Q: What does PBEsol+D3(BJ) give for GaAl4P2N3 (space group C2) (remark: doubtful: it includes the strain energy of another functional's geometry)?
A: The ΔE_mix vs. I-4 GaAl4P5 and I-4 GaAl4N5 is 149.6 meV atom⁻¹.